With r2SCAN, we obtain for ordered NiAl1.5In0.5 (space group Pn-3m, no. 224) (remark: doubtful) a density of electronic states g(E) within roughly 0.4 eV on either side of the Fermi level of 0.380 states/eV per atom. With HSE06, we obtain for Pd3CuAg2O6 (space group P2/m, no. 10) a density of electronic states g(E) within roughly 0.4 eV on either side of the Fermi level of 0.244 states/eV per atom, a G_VRH of 29.69 GPa, a polycrystalline Young's modulus (Hill) of 83.43 GPa, a ν_H of 0.405, an aggregate compressional wave velocity V_P of 5.000 km s⁻¹ and a shear sound speed (polycrystalline) of 1.999 km s⁻¹. With r²SCAN+rVV10, we obtain for Mo3Mn3Ir3SiGe2 (space group Imm2, no. 44) (remark: doubtful) a density of electronic states g(E) within roughly 0.4 eV on either side of the Fermi level of 0.314 states/eV per atom, an electron spin polarization in an energy window around E_F of 61.88 %, a maximum atom-resolved spin moment of 3.183 μ_B and a mixing energy relative to MoMnIrSi and MoMnIrGe in the F-43m structure of 0.473 meV/atom. Calculations on BaSr2Pd6Sn3 (space group C2/m, no. 12) with r2SCAN yield a density of electronic states g(E) within roughly 0.4 eV on either side of the Fermi level of 0.519 states/eV per atom, a G_VRH of 25.80 GPa, a polycrystalline Young's modulus (Hill) of 67.78 GPa, a max. Γ phonon freq. (computed cell) of 192.0 cm-1, a mixing energy relative to BaPd2Sn and SrPd2Sn in the R-3m structure of 3.451 meV/atom and a ν_H of 0.314. Calculations on TaTiC2 (space group P-6m2) with PBEsol yield a density of electronic states g(E) within roughly 0.4 eV on either side of the Fermi level of 0.315 states/eV per atom. With PBEsol, we obtain for V2AlZn2 (space group P1, no. 1) a density of electronic states g(E) within roughly 0.4 eV on either side of the Fermi level of 0.772 states/eV per atom and a max. Γ phonon freq. (computed cell) of 342.9 cm-1. With r2SCAN, we obtain for Ir3Si (space group I4/mcm) a density of electronic states g(E) within roughly 0.4 eV on either side of the Fermi level of 0.540 states/eV per atom. Calculations on CuBrCl (space group P2/m) with rVV10 yield a density of electronic states g(E) within roughly 0.4 eV on either side of the Fermi level of 0.504 states/eV per atom, an electron spin polarization in an energy window around E_F of -21.72 %, a max. Γ phonon freq. (computed cell) of 281.3 cm-1 and a maximum atom-resolved spin moment of 0.473 μ_B. Calculations on WTlOI4 (space group C2/m, no. 12) with HISS yield a density of electronic states g(E) within roughly 0.4 eV on either side of the Fermi level of 0.310 states/eV per atom. With HSE06, we obtain for Ca3La3AlGa2Si3 (space group C2, no. 5) a density of electronic states g(E) within roughly 0.4 eV on either side of the Fermi level of 0.383 states/eV per atom and a mixing energy relative to CaLaGaSi and CaLaAlSi in the Amm2 structure of 0.758 meV/atom. With LDA, we obtain for Sn4Ge7C (space group P3m1, no. 156) a density of electronic states g(E) within roughly 0.4 eV on either side of the Fermi level of 0.239 states/eV per atom. Calculations on HfZrCr3Mo (space group R3m, no. 160) with PBEsol yield a density of electronic states g(E) within roughly 0.4 eV on either side of the Fermi level of 0.757 states/eV per atom, a G_VRH of 64.81 GPa, a polycrystalline Young's modulus (Hill) of 175.5 GPa, a max. Γ phonon freq. (computed cell) of 355.7 cm-1, a mixing energy relative to HfZrCr4 and HfZrMo4 in the F-43m structure of 16.60 meV/atom and a ν_H of 0.354.